DFT results

Task: estimate the DFT (PBEsol) result for the Au_Ti defect (site 1 of 2) in La4Ti3O12 [R-3, rhombohedral] (on 1 of 6 sublattice sites).
Answer: substitutional energy 10.69 eV

Task: estimate the DFT (PBEsol) result for the Ta_Nb defect (site 3 of 7) in Ti3Nb13 [Amm2, orthorhombic] (on 1 of 26 sublattice sites).
Answer: substitutional energy 0.02 eV

Task: estimate the PET-OMat-S (machine-learned potential) result for La substituting for Sc in wolframite-type ScNbO4 [P2/c] (1 in 4).
Answer: substitutional energy 0.27 eV

Task: estimate the r²SCAN+D3(BJ) result for the Ru_Ge defect in Zr3GeO8 [I-42m, tetragonal] (on 1 of 4 sublattice sites).
Answer: substitutional energy 4.08 eV

Q: What does MACE-MPA-0 (machine-learned potential) give for Zn substituting for In in La6In2C [Fm-3m] (1 in 8)?
A: The substitutional energy is 1.06 eV.

Q: What does DFT (PBEsol) give for the Sn_Sb defect (site 2 of 4) in Fe3ZnSb8 [P2/m, monoclinic] (on 1 of 16 sublattice sites)?
A: The substitutional energy is 0.29 eV.

Q: What does r²SCAN+D3(BJ)-ATM+SOC give for the Cu_Li defect in LiInW2O8 (lithium indium tungstate) [C2/c, monoclinic] (on 1 of 4 sublattice sites) (remark: doubtful: it includes the strain energy of another functional's geometry)?
A: The substitutional energy is 3.50 eV.

Task: estimate the OFR2 result for the Se_O defect in Y3InO [P63/mmc, hexagonal] (on 1 of 6 sublattice sites) (remark: doubtful: it includes the strain energy of another functional's geometry).
Answer: substitutional energy 4.26 eV

Task: estimate the HSE06 hybrid DFT result for the Au_Mg defect in BaMgF4 (barium magnesium fluoride) [Cmcm, orthorhombic] (on 1 of 4 sublattice sites).
Answer: substitutional energy 9.03 eV

Q: What does r2SCAN meta-GGA give for the Pt_Fe defect in YFe2SiP [I4mm, tetragonal] (on 1 of 10 sublattice sites)?
A: The substitutional energy is -1.07 eV.

Task: estimate the BEEF-vdW result for the Pb_Pt defect in L12 TiPt3 (on 1 of 24 sublattice sites) (remark: doubtful: it includes the strain energy of another functional's geometry).
Answer: substitutional energy 3.27 eV

Q: What does DFT-LDA give for the As_P defect (site 4 of 7) in Al6BP7 [R3m, rhombohedral] (on 1 of 21 sublattice sites) (remark: doubtful: it includes the strain energy of another functional's geometry)?
A: The substitutional energy is 0.40 eV.

Q: What does r2SCAN meta-GGA give for the Ni_Al defect in MgLa3Al2 [P4/mmm, tetragonal] (on 1 of 8 sublattice sites)?
A: The substitutional energy is 0.52 eV.

Task: estimate the HSE06 hybrid DFT result for the Mo_W defect (site 1 of 3) in NbW3Se6Te2 [Pm, monoclinic] (on 1 of 6 sublattice sites) (remark: doubtful: it includes the strain energy of another functional's geometry).
Answer: substitutional energy -0.43 eV

Q: What does MACE-MPA-0 (machine-learned potential) give for P substituting for Se (site 1 of 5) in Ta2W3S5Se5 [Cm] (1 in 15) (remark: doubtful: it includes the strain energy of another functional's geometry)?
A: The substitutional energy is 0.95 eV.

Task: estimate the SevenNet-l3i5 (machine-learned potential) result for the As_Se defect (next to 4 Cd) in Cd2HgSe3 [I-4m2, tetragonal] (on 1 of 15 sublattice sites).
Answer: substitutional energy 1.46 eV

Task: estimate the DFT (PBEsol) result for the Cd_Zn defect (site 1 of 3) in RhPd4Zn5 [P4/mmm, tetragonal] (on 1 of 20 sublattice sites).
Answer: substitutional energy 0.61 eV

Task: estimate the r2SCAN meta-GGA result for the Zr_Ti defect (3-fold site) in Ti8SiC3 [R-3m, rhombohedral] (on 1 of 16 sublattice sites).
Answer: substitutional energy -0.43 eV

Q: What does SevenNet-l3i5 (machine-learned potential) give for Se substituting for Cl (site 2 of 4) in AgCl [R3m] (1 in 16)?
A: The substitutional energy is 1.52 eV.

Task: estimate the MACE-MPA-0 (machine-learned potential) result for P substituting for Te in RuSeTe [P21/c] (1 in 8).
Answer: substitutional energy 0.17 eV

Task: estimate the HSE06 hybrid DFT result for the Br_Cl defect (next to 5 Ag and 1 Na) in NaAg2Cl3 [I4/mmm, tetragonal] (on 1 of 15 sublattice sites).
Answer: substitutional energy 0.20 eV

Q: What does PET-OMAD-S (machine-learned potential) give for the Al_Ge defect in GeSb4S7 [P-3m1, trigonal] (on 1 of 4 sublattice sites) (remark: doubtful: it includes the strain energy of another functional's geometry)?
A: The substitutional energy is -1.46 eV.

Q: What does HSE06 hybrid DFT give for the Zn_Ga defect (next to 8 Ga and 1 Ge) in Ga8Ge [C2/m, monoclinic] (on 1 of 24 sublattice sites) (remark: doubtful)?
A: The substitutional energy is 0.04 eV.

Task: estimate the r2SCAN meta-GGA result for the Pb_Hf defect in ScHfN2 [P4/mmm, tetragonal] (on 1 of 8 sublattice sites).
Answer: substitutional energy 7.31 eV

Task: estimate the HSE06 hybrid DFT result for the Cl_O defect in uraninite (uranium(IV) oxide) (on 1 of 16 sublattice sites) (remark: doubtful: it includes the strain energy of another functional's geometry).
Answer: substitutional energy -0.26 eV

Task: estimate the HSE06 hybrid DFT result for the Ti_Y defect (site 2 of 2) in CaY2ZrP4 [P2/m, monoclinic] (on 1 of 8 sublattice sites).
Answer: substitutional energy 0.95 eV

Task: estimate the DFT (PBEsol) result for Cd substituting for Mg (13-fold site) in Mg2Si [Pnma] (1 in 32).
Answer: substitutional energy 0.62 eV

Task: estimate the HSE06 hybrid DFT result for vanadium replacing Au in L12-ordered Au3Cu (on 1 of 24 sublattice sites).
Answer: substitutional energy -0.34 eV

Q: What does vdW-DF3-opt1 give for the Mg_Ti defect in 1T-titanium diselenide (on 1 of 9 sublattice sites)?
A: The substitutional energy is 1.94 eV.

Task: estimate the DFT (PBEsol) result for the Ga_Zn defect (site 1 of 2) in Cd3ZnS4 [P3m1, trigonal] (on 1 of 6 sublattice sites).
Answer: substitutional energy 1.09 eV

Task: estimate the r2SCAN meta-GGA result for the Br_Cl defect in GdOCl (gadolinium oxychloride) [P4/nmm, tetragonal] (on 1 of 8 sublattice sites).
Answer: substitutional energy 0.59 eV

Q: What does r2SCAN meta-GGA give for the Zr_Y defect (14-fold site) in Y6PtIn2 [P-62m, hexagonal] (on 1 of 18 sublattice sites)?
A: The substitutional energy is 0.33 eV.